Computed values

| compound | symmetry | system | theory | remark | result |
|---|---|---|---|---|---|
| orthorhombic AlGa6P4As3 | Imm2 | neutral vacant Ga site (site 5 of 6), 28-atom supercell, referenced to the pure elements | SevenNet-0 (machine-learned potential) | - | formation enthalpy 2.53 eV |
| TiBa2Se4 | - | slab cut parallel to the (100) plane, roughly 7 angstroms thick, using the ordered phase's crystallographic axes | HISS | doubtful: this k-mesh is coarse for a metal | ionization energy 4.67 eV |
| LaZrSi | P4/nmm | Nb substituting for Zr, 1 in 8 | GGA-PBEsol | - | substitution energy E_sub 0.23 eV |
| rhombohedral Bi2SrO4 | R-3m | - | SevenNet-l3i5+D3(BJ) (machine-learned potential) | - | atomic volume 19.1 Å³ per atom |